Calculated properties

We ran r²SCAN on Ni2Sn intermetallic (P6_3/mmc, #194) (under 10 GPa) and found that its near-Fermi-level density of states (DOS, window half-width ≈ 0.2 eV) is 0.556 states/eV per atom.
We ran PW91 on NbWCN (Pmm2) (+4.5% shear strain between [010] and [001]) and found that its near-Fermi-level density of states (DOS, window half-width ≈ 0.2 eV) is 0.114 states/eV per atom.